DFT results

We ran DFT-r2SCAN on Sc4AlN5 (Immm) and found that its mass per unit volume is 4.253 g cm⁻³, its mean NN distance is 2.176 Å, its lattice parameter a is 3.114 Å, its lattice parameter b is 4.459 Å, its length of lattice vector c is 15.57 Å and its average Al-site bond length (6 nearest neighbors) is 2.155 Å.
When EuGa4 (I4/mmm) is calculated with DFT-PBE, the largest single-site spin moment (m_max) is 6.564 μB.
When an atomically thin sheet of hafnium(IV) sulfide is calculated with DFT-PBE, the average in-plane Young's modulus Y2D is 77.63 N/m.
When titanium(III) nitride (uniaxial strain ε = +0.8% along [001]) is calculated with PET-MAD-S 1.6 (machine-learned potential), the energy relative to the unstrained structure is 0.857 meV per atom and the applied uniaxial stress (σ > 0 for tension) is 3.738 GPa.
We ran RPBE on lanthanum scandium oxide (P3m1) and found that its hole conductivity effective mass (directional harmonic mean) is 1.911 mₑ.
We ran WC on Co7Si4 (P-6m2) (spins ferromagnetic) and found that its spin polarization P close to the Fermi level is -27.10 % and its largest single-site spin moment (m_max) is 1.058 μB.
When Cs4Si3Te3 (Fmm2) is calculated with DFT-PBEsol, the computed Eg is 0.00 eV.
We ran PET-OMat-S (machine-learned potential) on Ga3N2P (P3m1) and found that its ΔHf is -0.26 eV/atom.
When LiCrS2 (C2/m) ((001)-plane biaxial strain: +1.6%) is calculated with DFT-HSE06, the net magnetic moment μ is 0.00 μ_B/atom.
We ran WC on Ag9In2Sn (P-3m1) and found that its ΔHf is -0.03 eV/atom.
When Al2NP (P3m1) is calculated with DFT-PBEsol (remark: doubtful: the k-mesh, or the interpolation on it, may be too coarse), the wavenumber of the lowest-lying optical phonon at the Brillouin zone centre (negative if imaginary) is 141.8 cm^-1.
When wurtzite CdTe (P63mc) (+1% biaxial strain in the (0001) plane) is calculated with DFT-PBEsol, the wavenumber of the lowest-lying optical phonon at the Brillouin zone centre (negative if imaginary) is 25.40 cm^-1.